Computed values

cubic Al2Si2O7 (Fd-3m, no. 227); optB88-vdW; directional harmonic mean hole mass ⟨1/mh*⟩⁻¹: 1.408 mₑ
Zn2CdTe3 (Cmc21); r2SCAN; directional harmonic mean hole mass ⟨1/mh*⟩⁻¹: 0.267 mₑ
orthorhombic Fr3KBr4 (Cmmm, no. 65); PBEsol (remark: doubtful); directional harmonic mean hole mass ⟨1/mh*⟩⁻¹: 1.218 mₑ
delafossite AgInO2 (R-3m, no. 166), +2.4% shear, axes [11-20] and [0001]; PBEsol (remark: doubtful: the gap is so narrow that the bands may be inverted); directional harmonic mean hole mass ⟨1/mh*⟩⁻¹: 1.129 mₑ